Calculated properties

## the reaction ZnI* → Zn* + I* on Mo(110)
harmonic transition-state theory on optB88-vdW//rev-vdW-DF2 results
remark: the same calculation in rev-vdW-DF2 missed its lab check on barriers; a bond is so stretched that an adsorbate may be little more than its pieces
log₁₀ of the forward rate constant k_f (s⁻¹) at 200 °C: 12.2
log₁₀ of the forward rate constant k_f (s⁻¹) at 300 °C: 12.2
log₁₀ of the forward rate constant k_f (s⁻¹) at 400 °C: 12.2